First-principles data

GeSi5N8 (space group Pm, no. 6) (-1% isotropic strain within the (010) plane) was studied in DFT (r2SCAN), where its effective mass of electrons equals 0.47 m_0.

Cd5HgS6 (space group P3m1, no. 156) was studied in DFT (PBEsol), where its effective mass of electrons equals 0.09 m_0.

MgZnSi2O6 (space group R3, no. 146) (+0.5% isotropic strain within the (10-10) plane) was studied in DFT (PBEsol), where its effective mass of electrons equals 0.38 m_0.

antifluorite Li2Te (space group Fm-3m) was studied in DFT (PBEsol), where its effective mass of electrons equals 0.35 m_0.

Within DFT (r2SCAN), GaAl5P3As3 (space group P3m1, no. 156) (under biaxial strain of +2% in the (0001) plane, other dimensions fixed) is found to have an effective mass of electrons of 0.18 m_0.

ScGe2TaO6 (space group Fm-3m, no. 225) (4.5 GPa) was studied in DFT (PBE), where its effective mass of electrons equals 0.29 m_0.

defect chalcopyrite mercury gallium selenide (under biaxial strain of -3% in the (110) plane, other dimensions fixed) was studied in GLLB-SC, where its effective mass of electrons equals 0.14 m_0.

MgZn3O4 (space group Pm) (-0.75% biaxial strain in the (010) plane) was studied in DFT (r2SCAN), where its effective mass of electrons equals 0.24 m_0.

Within DFT (PBE), ZrTiS4 (space group Pmmn, no. 59) is found to have an effective mass of electrons of 1.27 m_0.

S (sulfur) (space group P3221, no. 154) (3 GPa) was studied in DFT (LDA), where its effective mass of electrons equals 0.71 m_0.

Within DFT (LDA), Mo4SSe7 (space group Cm, no. 8) (under biaxial strain of +2.4% in the (100) plane, other dimensions fixed) is found to have an effective mass of electrons of 0.72 m_0.

A sheet of SnS2 (+3% biaxial strain in its plane) was studied in rSCAN, where its effective mass of electrons equals 0.40 m_0.

Zn4Se2STe (space group Pm, no. 6) (under biaxial strain of +1.5% in the (010) plane, other dimensions fixed) was studied in DFT (PBEsol), where its effective mass of electrons equals 0.10 m_0.

HfSi2GeO8 (space group P-1, no. 2) (12 GPa) was studied in LAK, where its effective mass of electrons equals 0.65 m_0.

Ge3SiO8 (space group C2/m, no. 12) was studied in DFT (r2SCAN), where its effective mass of electrons equals 0.31 m_0.

KTaO3 (space group Pm-3m) (-3% biaxial strain in the (001) plane, other dimensions held) was studied in DFT (r2SCAN), where its effective mass of electrons equals 0.40 m_0. Measurements on unstrained KTaO3 (perovskite, Pm-3m) find an electron mass of 0.8 m_e (density-of-states, Seebeck coefficient).

Within WC, In2GaAlO6 (space group P-6m2) (-2.25% biaxial strain in the (0001) plane) is found to have an effective mass of electrons of 0.25 m_0.

Within DFT (PBEsol), Ti3GeO8 (space group Cm) (-3% biaxial strain in the (100) plane) (remark: doubtful) is found to have an effective mass of electrons of 0.95 m_0.

Ge3Si3N8 (space group R3, no. 146) (+0.75% uniaxial strain parallel to [0001]) was studied in DFT (PBEsol), where its effective mass of electrons equals 0.35 m_0.

Within DFT (PBE), ZrSiC2 (space group Cm) (remark: doubtful) is found to have an effective mass of electrons of 1.81 m_0.

Within DFT (LDA), ScGe2SbTe5 (space group P3m1, no. 156) (under biaxial strain of +1% in the (10-10) plane, other dimensions fixed) is found to have an effective mass of electrons of 0.22 m_0.

In2GaBAs4 (space group I-4, no. 82) (under biaxial strain of +2% in the (100) plane, other dimensions fixed) was studied in AM05 (remark: doubtful: the gap is so narrow that the bands may be inverted), where its effective mass of electrons equals 0.03 m_0.

AgGaSSe (space group C2) (C2 order) was studied in DFT (r2SCAN), where its effective mass of electrons equals 0.12 m_0.

CuAlCl2Br2 (space group Cm) (+2% uniaxial strain along [010]) was studied in DFT (LDA), where its effective mass of electrons equals 0.37 m_0.